DFT results

Formula; System; Functional; max. atomic spin moment ms [Bohr magnetons]
AgCrP2Se6; atomically thin sheet, uniaxial strain of +1.2% in the sheet plane, transverse to the shortest primitive vector; hybrid DFT (HSE06); 3.130